Simulation summary

DFT-r2SCAN predicts that a neutral P-on-Sn antisite in Ba4SnP (space group P4/mmm) (24-atom cell, from the pure elements) has an energy of formation of -0.73 eV.
DFT-PBEsol gives the cementite-type Cr3C(0 0 1) surface (4.5 Å film) a γ_surf of 3.26 J/m^2.
r²SCAN0 gives Al7GaN4P4 (space group P1) a theoretical energy band gap of 1.84 eV.
DFT-HSE06 gives Se incorporated on the Te sublattice in Sc3PTe (space group P2_1/m) (1 in 6) a density of states N(E) averaged over approximately E_F ± 0.4 eV of 0.542 states/eV per atom.
MACE-MPA-0 (machine-learned potential) predicts that Co3Ag (space group P-6m2) has a wavenumber of the lowest-lying optical phonon at the Brillouin zone centre (negative if imaginary) of 54.06 cm^-1.
GAM gives the (110) surface of B2 RhGa (space group Pm-3m) (6.4 Å film) a density of states N(E) averaged over approximately E_F ± 0.2 eV of 0.488 states/eV per atom.
MS0 predicts that a sheet of CdI2-type VBr2 (space group P-3m1) (2 layers) (remark: not the ground state) has a max. atomic spin moment m_s of 2.681 Bohr magnetons.
DFT-HSE06 gives the (100) surface of IrBiS (space group Pca21) (12.3 Å film) a theoretical direct band gap of 0.777 eV.
PET-OMat-S (machine-learned potential) predicts that Ca incorporated on the Y sublattice in cubic Laves phase YCo2 (space group Fd-3m) (1 in 8) has a substitutional energy of 0.83 eV.
PET-OMAD-S (machine-learned potential) gives Na incorporated on the Hf sublattice (site 3 of 3) in Hf5Ti2C7 (space group P-1) (1 in 10) a substitutional energy of 6.97 eV.
DFT-r2SCAN predicts that Mo incorporated on the Si sublattice in zinc silicate (space group I-42d) (1 in 6) has a total spin magnetic moment of the cell of 2 Bohr magnetons.
r²SCAN+D3(BJ)+SOC gives Cl incorporated on the Te sublattice in ZrNbSe2Te2 (space group P2/m) (1 in 8) (remark: doubtful: it includes the strain energy of another functional's geometry) a substitutional energy of -1.55 eV.
DFT (LDA) gives the neutral In self-interstitial in ordered In0.5Al0.5N (space group Cm) (32-atom cell) a theoretical maximum bandgap in the neighbourhood of the Fermi energy of 0.851 eV and a theoretical E_gap (HOMO-LUMO) of 0.000 eV. Experimentally, In0.5Al0.5N (alloy, wurtzite, P63mc) has an optical gap of 2.56 eV (film, sputtered on sapphire, degenerate n-type 10^20-10^21 cm-3, Burstein-Moss shifted).
DFT-PBEsol gives the HfZrCS(11-20) surface (space group R3m) (5.0 Å film) a density of states N(E) averaged over approximately E_F ± 0.2 eV of 0.606 states/eV per atom.
vdW-DF3-opt2 gives In incorporated on the Nb sublattice in a sheet of niobium ditelluride (1 in 12) (remark: doubtful: it includes the strain energy of another functional's geometry) a substitutional energy of 1.98 eV.
DFT-PBEsol gives W incorporated on the Zr sublattice (site 1 of 2) in ordered Hf0.5Zr0.375Ti0.125 (space group Pmn2_1) (1 in 12) a density of states N(E) averaged over approximately E_F ± 0.4 eV of 1.110 states/eV per atom.
DFT-PBEsol gives RbCdInCl6 (space group P312) an elastic constant C33 of 15.32 GPa, an elastic constant C44 of 6.51 GPa, a ν_H of 0.327, a speed of sound (longitudinal, polycrystalline) of 2.819 km s⁻¹, a transverse elastic wave velocity in the polycrystal of 1.430 km s⁻¹ and a Debye temperature from elastic constants of 151.9 K.
SevenNet-l3i5 (machine-learned potential) gives WAs (space group Pnma) a mean atomic volume of 16.6 Å³/atom.
DFT-HSE06 predicts that the silver(II) sulfate(1 0 0) surface (space group I-4) (11.7 Å film) has a workfunction of 7.92 eV.
DFT-r2SCAN predicts that a neutral Cd-on-Hg antisite (site 1 of 2) in ordered Cd0.25Hg0.5Zn0.25Te (space group P1) (32-atom cell) has an average displacement of first-nearest-neighbor atoms away from the defect site of -0.007 Å and a largest host-atom relaxation distance of 0.009 Å.
DFT-r2SCAN gives Te incorporated on the Se sublattice in Cu2PSe4 (space group I-42m) (1 in 20) a substitutional energy of 0.36 eV.
SOGGA gives the (001) surface of Zn2WO4 (space group C2/c) (4.3 Å film) (remark: doubtful: the cells may differ in a second way, such as a distortion that only some of them made, so their differences needn't come from the stated change) an ionisation energy of 5.17 eV.
MS1 gives a (0001) surface slab of Ru2Co5 (about 14 Å thick ({111} on the underlying cubic axes), with Cu for the outermost Ru) a workfunction of 4.48 eV.
DFT-r2SCAN predicts that a (11-20) film of NiCuAl3 (about 8 Å thick, with In for the outermost Al) (remark: doubtful) has a density of states N(E) averaged over approximately E_F ± 0.2 eV of 0.518 states/eV per atom.